* wurtzite-type GaN with boron substituted on 4.17% of the cation sites, (0001) film, +3% biaxial strain, one Ga46B2N48 SQS, single-domain: r2SCAN+rVV10 (remark: not checked against measurements) piezoelectric stress constant e33 1.13 C/m2, piezoelectric stress constant e31 -0.14 C/m2, piezoelectric stress constant e15 -0.09 C/m2, e31,f piezoelectric coefficient of a substrate-clamped film -0.42 C/m2
* the gas-phase reaction CoCp2 + Si(OH)4 → Co(OSi(OH)3)Cp + CpH, second reactant: a molecular model of a silanol, in a model with no Si-H; surface modeled: silica: ωB97M-V//ωB97X-D3(BJ) Eckart tunneling factor at the highest transition state (100 °C, quartet path) 1, Eckart tunneling factor at the highest transition state (200 °C, quartet path) 1, Eckart tunneling factor at the highest transition state (300 °C, quartet path) 1, Eckart tunneling factor at the highest transition state (400 °C, quartet path) 1
* hydroxylated rutile SnO2(110), with 4.7 terminal OH and 4.7 bridging OH per nm², after adsorbing 6.2 HCl per nm², 1.29 nm² surface cell: r2SCAN+rVV10 (remark: sensitive to the slab's thickness) initial mean Bader charge on lifted surface O with 2 bonds to added H -1.24 e, mean Bader charge of lifted surface O bonded to 2 H from the added atoms, after modification -1.19 e
* V_O defect in the interface region of a-Al2O3 on a-In3GaZn2O8, 0.4 Å into the amorphous Al2O3 from interface 2, total charge +1, reaction: H in the O vacancy → the vacancy + H on a nearby anion: r2SCAN (remark: one path at one site in one model; the products have a lower arrangement; only H's modes are counted; not checked against measurements) zero-point energy contribution to the forward reaction barrier for hydrogen (¹H) -0.082 eV, ΔZPE of the forward barrier for D -0.058 eV, ZPE(transition state) − ZPE(final state) for hydrogen -0.171 eV, zero-point correction to the reverse barrier with deuterium -0.121 eV, ΔZPE of reaction for H 0.089 eV, ΔE_ZPE (reaction, D) 0.063 eV
* amorphous In-Ga-Zn oxide (In:Ga:Zn = 10:1:1), Ga atom (bonded to 4 O; 2.35 Å from the defect) at interstitial H (charge -1; as a hydroxyl; nearest metals Ga at 2.4 Å, In at 2.4 Å, Zn at 2.6 Å, In at 2.8 Å and In at 3.1 Å): LAK on r2SCAN geometries (remark: such values missed their lab check; a learned potential made the glass; metals trap two of the electrons, and in HSE06 such forms are almost never as stable as charge +1; includes a lasting rearrangement of the glass) quadrupole interaction constant C_Q of the ⁷¹Ga nucleus 19.2 MHz
* the gas-phase ion-pair formation e⁻ + BiOCl → BiO⁺ + Cl⁻ + e⁻: B2GP-PLYP-D3(BJ)//ωB97X-D3(BJ) (remark: not checked against measurements) Eth (thermochemical, 0 K) 7.35 eV
* bare CoSi2(111), ending in a Si-Co-Si trilayer, surface Si atom (bonded to 3 Co and 2 Si, and to Cl of the adsorbate; level with the adsorbate-free surface's top heavy atom) beside reacted Cl2 (split into 2 × Cl (on Co and Si)), coverage 0.91 per nm²: r2SCAN ΔSCF on r2SCAN+rVV10 geometries (remark: its lab check passed, but had no case like this; other products may be lower) binding energy of the Si 2p3/2 photoemission line (zero at the Fermi level, calibrated using one measured line) 99.45 eV, Si 2p3/2 BE shift from the substrate signal 0.06 eV, Si 2p3/2 XPS shift due to initial-state effects, measured from the substrate's own peak 0.19 eV, final-state (screening) contribution to the Si 2p3/2 binding energy shift from the substrate line -0.13 eV
* gaseous BEt2, name: diethylboron: binary-encounter-Bethe (BEB) theory on Hartree-Fock orbitals with an ωB97M-V threshold (remark: not checked against measurements) kiz (Maxwellian, Te = 2 eV) 6.4e-16 m³/s, kiz (Maxwellian, Te = 3 eV) 3.5e-15 m³/s, kiz (Maxwellian, Te = 5 eV) 1.9e-14 m³/s, kiz (Maxwellian, Te = 10 eV) 9.4e-14 m³/s